Calculated properties

Compound & Space group & Theory & Result \\
\hline
O3 Tl1 Y1 & Ibca & an optimally tuned hybrid (PBE-based, with a spin-orbit correction) & calculated lowest direct band gap minus fundamental band gap from the optimally tuned hybrid 0.00 eV \\
beryllium diboride (BeB$_2$) & F$\bar{4}$3m & an optimally tuned hybrid (PBE-based) & calculated lowest direct band gap minus fundamental band gap from the optimally tuned hybrid 0.23 eV; tuned percentage of short-range HF exchange 17.0 %; WF spread Ω for the orbital used to tune the hybrid 1.56 Å² \\
scandium orthotantalate (ScTaO$_4$) & P$\bar{4}$2$_1$m & an optimally tuned hybrid (PBE-based, with a spin-orbit correction) & calculated lowest direct band gap minus fundamental band gap from the optimally tuned hybrid 0.33 eV \\
ordered Cd$_{0.25}$Zn$_{0.75}$CN$_2$ & C2 & an optimally tuned hybrid (PBE-based, with a spin-orbit correction) & calculated lowest direct band gap minus fundamental band gap from the optimally tuned hybrid 0.40 eV \\
Ca8 Li2 O9 & R$\bar{3}$m & an optimally tuned hybrid (PBE-based) & calculated lowest direct band gap minus fundamental band gap from the optimally tuned hybrid 0.43 eV; tuned percentage of short-range HF exchange 29.1 %; WF spread Ω for the orbital used to tune the hybrid 1.16 Å² \\
ordered BeTe$_{0.8}$S$_{0.2}$ & I$\bar{4}$ & an optimally tuned hybrid (PBE-based, with a spin-orbit correction) & calculated lowest direct band gap minus fundamental band gap from the optimally tuned hybrid 0.59 eV \\
O9 Rb2 Si4 & P$\bar{1}$ & an optimally tuned hybrid (PBE-based, with a spin-orbit correction) & calculated lowest direct band gap minus fundamental band gap from the optimally tuned hybrid 0.00 eV \\
Cu3 S6 Sc2 Y1 & P31m & an optimally tuned hybrid (PBE-based, with a spin-orbit correction) & calculated lowest direct band gap minus fundamental band gap from the optimally tuned hybrid 0.69 eV \\
TlPbF3 & Pnma & an optimally tuned hybrid (PBE-based, with a spin-orbit correction) & calculated lowest direct band gap minus fundamental band gap from the optimally tuned hybrid 0.05 eV \\
Be1 Ca1 O2 & I$\bar{4}$2d & an optimally tuned hybrid (PBE-based) & calculated lowest direct band gap minus fundamental band gap from the optimally tuned hybrid 0.00 eV; tuned percentage of short-range HF exchange 31.1 %; WF spread Ω for the orbital used to tune the hybrid 1.08 Å² \\
wurtzite boron monophosphide & - & an optimally tuned hybrid (PBE-based) & calculated lowest direct band gap minus fundamental band gap from the optimally tuned hybrid 1.88 eV; tuned percentage of short-range HF exchange 22.5 %; WF spread Ω for the orbital used to tune the hybrid 2.80 Å² \\
platinum(IV) selenide (PtSe$_2$) & R$\bar{3}$m & an optimally tuned hybrid (PBE-based, with a spin-orbit correction) & calculated lowest direct band gap minus fundamental band gap from the optimally tuned hybrid 0.34 eV \\
BeO & P63mc & an optimally tuned hybrid (PBE-based) & calculated lowest direct band gap minus fundamental band gap from the optimally tuned hybrid 0.00 eV; tuned percentage of short-range HF exchange 37.0 %; WF spread Ω for the orbital used to tune the hybrid 0.82 Å² \\
magnesium telluride (MgTe) & F$\bar{4}$3m & an optimally tuned hybrid (PBE-based, with a spin-orbit correction) & calculated lowest direct band gap minus fundamental band gap from the optimally tuned hybrid 0.00 eV \\
Ag1 Ba2 O4 Sc1 & P4/mmm & an optimally tuned hybrid (PBE-based, with a spin-orbit correction) & calculated lowest direct band gap minus fundamental band gap from the optimally tuned hybrid 0.19 eV \\